Relaxed structures from a DFT study of the recoil ejection of CuI from the surface of initially bare Cu(111), then modified (added I: 1.5 per nm²)

They can include metastable forms, forms that only their symmetry keeps from distorting, and reference structures, such as a clean host or a free molecule. Many lattices were held, and may come from another functional. Learned potentials proposed many of the starting structures, and made any amorphous part.

A slab (60 Cu and 1 I atoms), relaxed in r2SCAN with the first 24 atoms held:
61
Lattice="8.7209 0 0 -4.3605 7.5525 0 0 0 24.4" pbc="T T F"
Cu 2.907 0 2
Cu 7.267 0 2
Cu 0.727 1.259 2
Cu 5.087 1.259 2
Cu -1.454 2.518 2
Cu 2.907 2.518 2
Cu 0.727 3.776 2
Cu 5.087 3.776 2
Cu -1.454 5.035 2
Cu 2.907 5.035 2
Cu -3.634 6.294 2
Cu 0.727 6.294 2
Cu 1.454 0 4.056
Cu 5.814 0 4.056
Cu -0.727 1.259 4.056
Cu 3.634 1.259 4.056
Cu 1.453 2.518 4.056
Cu 5.814 2.518 4.056
Cu -0.727 3.776 4.056
Cu 3.634 3.776 4.056
Cu -2.907 5.035 4.056
Cu 1.453 5.035 4.056
Cu -0.727 6.294 4.056
Cu 3.634 6.294 4.056
Cu 0.003 0.005 6.108
Cu 4.362 0 6.107
Cu 2.181 1.26 6.109
Cu 6.536 1.26 6.109
Cu 0 2.519 6.107
Cu 4.358 2.517 6.108
Cu 2.181 3.774 6.108
Cu 6.537 3.776 6.109
Cu 0.003 5.032 6.109
Cu 4.361 5.036 6.105
Cu -2.177 6.299 6.109
Cu 2.182 6.291 6.109
Cu 7.266 0.001 8.142
Cu -1.452 5.035 8.142
Cu -3.631 6.299 8.145
Cu 2.914 0.015 8.179
Cu 0.737 1.273 8.179
Cu 5.075 1.261 8.179
Cu 2.908 2.519 8.192
Cu 7.264 2.517 8.153
Cu 0.735 3.766 8.178
Cu 5.073 3.773 8.176
Cu 2.912 5.021 8.176
Cu 0.729 6.29 8.153
Cu 7.98 1.251 10.185
Cu 5.829 2.511 10.19
Cu -0.74 3.775 10.188
Cu -2.903 5.037 10.181
Cu 1.441 5.044 10.189
Cu -0.726 6.277 10.186
Cu 3.634 6.298 10.181
Cu -2.919 7.531 10.186
Cu 1.46 7.54 10.188
Cu 3.648 1.228 10.266
Cu 1.423 2.515 10.266
Cu 3.645 3.794 10.264
I 2.9 2.502 12.491
